DFT results

At the ωB97X-D3(BJ) level, the gas-phase oxidative addition Ru(cod)(CO)2 + H2O → RuH(cod)(OH)(CO)2 (cod: 1,5-cyclooctadiene) shows a Hirshfeld partial charge on the Ru atom of the first reactant of 0.24 e, a bond distance d(O–H) (reactant 2, reacting bond) of 0.96 Å, an O–H Mayer bond order in the second reactant (reacting bond) of 1.00 and a Hirshfeld charge at the O center of the second reactant of -0.33 e.